rhombohedral RbErO2 (0001) covered by cubic LuPd (110) by r2SCAN+rVV10 -> shortest nearest-neighbour distance across the interface 3.89 Å, interface dipole potential step ΔV 2.02 eV